DFT results

| formula | case | functional | mixing energy relative to isostructural Mo2S3Te and Mo2Se3Te sheets [meV atom⁻¹] |
|---|---|---|---|
| ordered MoSeS0.5Te0.5 | nanosheet | PET-MAD-S 1.6 (machine-learned potential) | 7.007 |